{"compound": "Ta2Nb4PtAl", "space_group": "Pmmm", "system": "(110) surface", "method": "r²SCAN", "surface formation energy [J/m2]": 2.57}
{"compound": "Sr8Ti8N15", "space_group": "P-4m2", "system": "(001) facet", "method": "r²SCAN", "surface formation energy [J/m2]": 0.73}
{"compound": "TiNbN2", "space_group": "P63/mmc", "system": "(20-21) surface", "method": "r²SCAN", "surface formation energy [J/m2]": 2.12}
{"compound": "Mg2HfRh2Ag", "space_group": "P4/mmm", "method": "PBEsol", "bulk modulus [GPa]": 108}
{"compound": "Cs2GaP", "space_group": "I-4", "method": "r²SCAN", "ΔEf [eV per atom]": -0.34}
{"compound": "reidite (zirconium orthosilicate)", "space_group": "I41/a", "system": "temperature: 300", "method": "r²SCAN", "c-axis κ_lat at 300 K from first-principles Boltzmann transport (r²SCAN) [W/(m·K)]": 12.33, "measured": "ZrSiO4 (zircon, I41/amd): thermal conductivity = 0.0392 W/(cm K), or 3.92 W/(m K) (single crystal, along c, 318.8 K, natural crystal with some impurity)"}
{"compound": "CuHgZnAlTe4", "space_group": "I-4", "method": "r2SCAN+rVV10", "modulus of rigidity [GPa]": 22, "E-modulus [GPa]": 58}
{"compound": "ReB2 (rhenium diboride)", "space_group": "R-3m", "method": "optB86b-vdW", "ΔEf [eV per atom]": -0.35}
{"compound": "HgCdAs4", "space_group": "F222", "method": "r2SCANh", "average volume per atom [A^3/atom]": 25.5}
{"compound": "MgSi2As2Br2", "space_group": "R-3m", "system": "temperature: 300", "method": "r2SCAN+rVV10", "c-axis κ_lat at 300 K from first-principles Boltzmann transport (r²SCAN) [W/(m·K)]": 0.91}
{"compound": "Ca6Pd3RhO12", "space_group": "P-1", "method": "r2SCAN with the gap of HSE06, with independent particles", "thin-film extinction coefficient (k) at λ = 193 nm": 1.14, "film RI at 193 nm": 2.46}
{"compound": "SnGe4Si5", "space_group": "I-4", "system": "temperature: 300", "method": "Boltzmann equation in r2SCAN", "Tr(κL)/3 (r2SCAN, T = 300 K) [W/(m·K)]": 32.8, "r2SCAN BTE phonon thermal conductivity κph in the direction of poorest heat conduction at 300 K [W/(m·K)]": 32.28, "ratio of maximum to minimum directional lattice thermal conductivity at 300 K from the Boltzmann transport equation with the r2SCAN functional": 1.03, "mean relative spectral width of the phonon modes at 300 K from Boltzmann transport theory at the r²SCAN level [%]": 0.38, "proportion of κL due to wave-like phonon tunnelling at 300 K (Boltzmann equation, r2SCAN) [%]": 0.28}
{"compound": "Na3(CN2)(N3)", "space_group": "Cm", "method": "r²SCAN", "average volume per atom [A^3/atom]": 13.8}
{"compound": "Sr5BiS2F9", "space_group": "P4mm", "method": "r2SCAN+rVV10", "ΔEf [eV per atom]": -3.59}
{"compound": "Cs4HgCdSn2", "space_group": "P-1", "system": "(-111) facet", "method": "r2SCAN+rVV10", "remark": "perhaps lowered by a distortion", "surface formation energy [J/m2]": 0.26}
{"compound": "Ni4GaO8", "space_group": "I-4m2", "method": "r²SCAN", "density ρ [g/cc]": 5.51, "cohesive energy of the solid [eV per atom]": 4.56, "DOS(EF) [per eV per atom]": 0.36}